First-principles data

## zincblende HgSe, (110) slab, d_slab = 8.9 Å
PBE results
electron affinity: 4.8 eV

## BiSbTe3, ultrathin sheet
HSE06 results
electron affinity: 4.4 eV

## Ga5AlN6 (space group P31m), (10-10) slab, d_slab = 4.8 Å
HSE06@PBE results
electron affinity: 3.9 eV

## Ge5SiP6 (space group Cm), sheet, 2 layers
PBE+D3 results
electron affinity: 4.4 eV

## alpha-LiGaO2, (11-20) slab, d_slab = 7.3 Å
PBE results
electron affinity: 3.4 eV

## ilmenite-type NiTiO3, (0001) slab, d_slab = 13.8 Å
PBE results
electron affinity: 6.8 eV

## ordered Sn0.5Ge0.5S0.5Se1.5 (space group Cm), ultrathin sheet, N = 2 layers
r²SCAN+D3(BJ) results
remark: doubtful
electron affinity: 5.7 eV

## MoS2, ultrathin sheet
HSE06@PBE results
electron affinity: 3.9 eV

## GeBi2Te4, ultrathin sheet, in-plane strain ε_xx = ε_yy = +1%
r2SCAN results
electron affinity: 4.2 eV

## M'-YTaO4 (space group P2/c), (010) slab, d_slab = 5.4 Å
AM05 results
electron affinity: 2.8 eV

## NaAg4Br5 (space group C2/m), (100) slab, d_slab = 6.0 Å
LDA results
electron affinity: 4.8 eV

## wurtzite GaP (space group P6_3mc), (11-20) slab, d_slab = 7.7 Å
PBE+D3(BJ) results
electron affinity: 3.8 eV
experiment: GaP (cubic, F-43m): electron affinity = 4 eV